Computed values

With r2SCAN+rVV10, we obtain for SnIn4Li4 (I4/mmm) a net moment of 0.00 μB per atom.